DFT results

formula; space group; case; method; remark; result; observed
Nb₃C₄; Immm; lattice parameters set to Nb₃B₄ values; WC; -; density of states within about 0.2 eV of the Fermi level 0.416 states/eV per atom; -
BaPt₃Cu₂; P6/mmm; -; HSEsol; -; "density of states within about 0.2 eV of the Fermi level 0.212 states/eV per atom; shear modulus (Hill average) 68.15 GPa; Young's modulus (Hill average) 176.8 GPa; elastic constant C11 241.3 GPa; elastic constant C12 102.5 GPa; elastic constant C13 90.52 GPa"; -
orthorhombic copper germanium selenide; Imm2; +0.75% uniaxial deformation along [010]; DFT (PBEsol); -; "density of states within about 0.2 eV of the Fermi level 0.153 states/eV per atom; energy relative to the unstrained cell 0.299 meV/atom; uniaxial stress, positive in tension 0.638 GPa"; -
scandium monophosphide; P6₃/mmc; starting from the wurtzite structure; DFT (PBEsol); -; "density of states within about 0.2 eV of the Fermi level 0.073 states/eV per atom; energy relative to the NiAs type structure 154.2 meV/atom"; -
ScSn₂N₃; P3̄m1; -; AM05; -; density of states within about 0.2 eV of the Fermi level 0.160 states/eV per atom; -
metallic silver; -; (111) biaxial strain, ε∥ = +1.5%, ε⊥ = 0; MS-PBEl; -; "density of states within about 0.2 eV of the Fermi level 0.268 states/eV per atom; mean Fermi velocity 14.20 10⁵ m/s; energy relative to the unstrained cell 5.075 meV/atom; mean in-plane stress, positive in tension 3.133 GPa"; -
Ni₂PtAl₃; P3m1; (101̄0)-plane biaxial strain: +0.5%; DFT (PBEsol); -; "density of states within about 0.2 eV of the Fermi level 0.502 states/eV per atom; energy relative to the unstrained cell 0.445 meV/atom; mean in-plane stress, positive in tension 1.194 GPa"; -
Hf4NbC4; I4/m; -3% biaxial strain in the (001) plane, other dimensions held; OFR2; -; density of states within about 0.2 eV of the Fermi level 0.452 states/eV per atom; -
In₃BN₂P₂; P3m1; (0001)-plane biaxial strain: -1.2%; r2SCAN meta-GGA; -; "density of states within about 0.2 eV of the Fermi level 0.087 states/eV per atom; energy relative to the unstrained cell 3.365 meV/atom; mean in-plane stress, positive in tension -2.446 GPa"; -
Sc₂GaSb; Cmcm; -2.4% uniaxial deformation along [001]; HSEsol; -; "density of states within about 0.2 eV of the Fermi level 0.347 states/eV per atom; energy relative to the unstrained cell 4.965 meV/atom; uniaxial stress, positive in tension -2.911 GPa"; -
Ru₆CoNi; Pm3̄; -; r2SCAN meta-GGA; -; "density of states within about 0.2 eV of the Fermi level 1.238 states/eV per atom; spin polarisation near the Fermi level 5.32 %; largest spin moment on one atom 1.771 μB"; -
CaCoNiGe₂; I4̄m2; (001)-plane biaxial strain: -2%; r2SCAN meta-GGA; -; "density of states within about 0.2 eV of the Fermi level 0.439 states/eV per atom; spin polarisation near the Fermi level 21.67 %; largest spin moment on one atom 0.972 μB; energy relative to the unstrained cell 6.815 meV/atom; mean in-plane stress, positive in tension -3.363 GPa"; -
Au2SnSb2; R-3m; +3% biaxial strain in the (0001) plane; MS1; -; density of states within about 0.2 eV of the Fermi level 0.492 states/eV per atom; -
NbMo₂CrN₂; P4mm; -; DFT-LDA; -; "density of states within about 0.2 eV of the Fermi level 0.526 states/eV per atom; spin polarisation near the Fermi level 23.52 %; largest spin moment on one atom 1.690 μB; magnetocrystalline anisotropy (positive for an easy axis) 0.055 meV/atom; magnetocrystalline anisotropy per volume (positive for an easy axis) 0.765 MJ/m³; orbital moment of the most magnetic element -0.055 μB"; -
Sc₃CoPt₂; P4/mmm; -; DFT (PBEsol); -; "density of states within about 0.2 eV of the Fermi level 0.591 states/eV per atom; spin polarisation near the Fermi level -3.57 %; largest spin moment on one atom 0.594 μB; magnetocrystalline anisotropy (positive for an easy axis) 0.016 meV/atom; magnetocrystalline anisotropy per volume (positive for an easy axis) 0.159 MJ/m³; orbital moment of the most magnetic element 0.040 μB"; -
La₂CoPtC; P4/mmm; -; optB88-vdW; -; density of states within about 0.2 eV of the Fermi level 0.534 states/eV per atom; -
PbZnSe₂; P4/mmm; lattice parameters set to PbCdSe₂ values; MS-B86bl; -; "density of states within about 0.2 eV of the Fermi level 0.220 states/eV per atom; mean Fermi velocity 6.395 10⁵ m/s"; -
Y₃Te₂S₂; C2/m; -; N12; -; density of states within about 0.2 eV of the Fermi level 0.371 states/eV per atom; -
D022 titanium trialuminide; -; -; r2SCAN meta-GGA; -; "density of states within about 0.2 eV of the Fermi level 0.410 states/eV per atom; mean Fermi velocity 5.033 10⁵ m/s; shear modulus (Hill average) 96.56 GPa; Young's modulus (Hill average) 226.5 GPa; elastic constant C11 209.1 GPa; elastic constant C12 92.40 GPa"; shear modulus 93 GPa (tI8, polycrystal, average of single-crystal constants), Young's modulus 215 GPa, C11 217.7 GPa (tetragonal, single crystal), C12 57.7 GPa (tetragonal, single crystal)
Au₂Te₂Se; C2/m; -; r2SCAN meta-GGA; doubtful: the cells may differ in a second way, such as a distortion that only some of them made, so their differences needn't come from the stated change; density of states within about 0.2 eV of the Fermi level 0.461 states/eV per atom; -
NbSn2S4Se2; P3m1; on the lattice of NbMo2S4Se2; DFT-LDA; -; density of states within about 0.2 eV of the Fermi level 0.502 states/eV per atom; -
BaCaMg₄Bi₄; Cmmm; -; LAK; -; density of states within about 0.2 eV of the Fermi level 0.032 states/eV per atom; -
Mo₅Cr; C2/m; +1% [010] uniaxial strain, lateral dimensions fixed; DFT (PBEsol); -; "density of states within about 0.2 eV of the Fermi level 0.660 states/eV per atom; energy relative to the unstrained cell 2.107 meV/atom; uniaxial stress, positive in tension 4.742 GPa"; -
LaPt; P6₃/mmc; -; HSE06 hybrid DFT; -; "density of states within about 0.2 eV of the Fermi level 0.470 states/eV per atom; mean Fermi velocity 6.765 10⁵ m/s; shear modulus (Hill average) 22.21 GPa; Young's modulus (Hill average) 61.36 GPa; elastic constant C11 118.5 GPa; elastic constant C12 85.07 GPa"; -
Os4Ni5; I4/mmm; -; AM05; -; density of states within about 0.2 eV of the Fermi level 1.229 states/eV per atom; -
VNbMoMn; P4₂/mmc; lattice parameters set to VWMoMn values; rVV10; -; "density of states within about 0.2 eV of the Fermi level 0.667 states/eV per atom; largest spin moment on one atom 0.000 μB"; -
Nb₃Al₂; P4/mbm; -; r2SCAN-L; -; density of states within about 0.2 eV of the Fermi level 0.404 states/eV per atom; -
lithium ozonide; Imm2; shear strain of +3.6% between the [010] and [100] directions; MS0; -; "density of states within about 0.2 eV of the Fermi level 0.200 states/eV per atom; mean Fermi velocity 3.362 10⁵ m/s; energy relative to the unstrained cell 1.121 meV/atom; shear stress 1.022 GPa"; -
CrMg6; Fm-3m; -; r2SCAN+SOC; not the ground state; "density of states within about 0.2 eV of the Fermi level 0.377 states/eV per atom; largest spin moment on one atom 3.920 μB; largest orbital moment on one atom, in size 0.012 μB"; -
L12 Pt3Sn; Pm-3m; +1.8% shear strain between [110] and [001]; DFT (PBEsol); -; "density of states within about 0.2 eV of the Fermi level 0.306 states/eV per atom; mean Fermi velocity 3.044 10⁵ m/s; energy relative to the unstrained cell 1.142 meV/atom; shear stress 1.397 GPa"; -
RuIrCo; P3m1; -; DFT-LDA; -; "density of states within about 0.2 eV of the Fermi level 1.125 states/eV per atom; spin polarisation near the Fermi level 3.72 %; largest spin moment on one atom 1.328 μB"; -
La2Ni4ZnTl3; P-4m2; -; vdW-DF; -; density of states within about 0.2 eV of the Fermi level 0.878 states/eV per atom; -